Computed values

Q: What does hybrid DFT (HSE06) give for a Ga-on-Sb substitution (Ga_Sb) in rhombohedral antimony tritelluride in No. 166?
A: The minimum Ga–Te interatomic distance in charge state 0 is 2.76 angstrom, the displacement of Ga from the lattice site in charge state 0 is 0.16 angstrom, the minimum Ga–Te interatomic distance in charge state -1 is 2.85 angstrom, the displacement of Ga from the lattice site in charge state -1 is 0.06 angstrom, the minimum Ga–Te interatomic distance in charge state -2 is 2.98 angstrom and the displacement of Ga from the lattice site in charge state -2 is 0.03 angstrom.

Q: What does DD-RSH-CAM give for Ga on Zn's site in ZnTe in F-43m?
A: The minimum Ga–Te interatomic distance in charge state +1 is 2.62 angstrom, the displacement of Ga from the lattice site in charge state +1 is 0.01 angstrom, the minimum Ga–Te interatomic distance in charge state -1 is 2.81 angstrom and the displacement of Ga from the lattice site in charge state -1 is 2.02 angstrom.